HSE06 on r2SCAN geometries gives an O atom (bonded to 1 In, 1 Ga and 1 Zn; 2.59 Å from the defect) at interstitial H (charge -1; as H on metal; nearest metals In at 1.7 Å, In at 2.1 Å, Zn at 2.5 Å, In at 3.2 Å and In at 3.4 Å) in amorphous In-Ga-Zn-O (In:Ga:Zn = 2:1:1) (remark: such values missed their lab check; a learned potential made the glass; usually not the lowest form at this charge; includes a lasting rearrangement of the glass) a ¹⁷O C_Q of 3.61 MHz.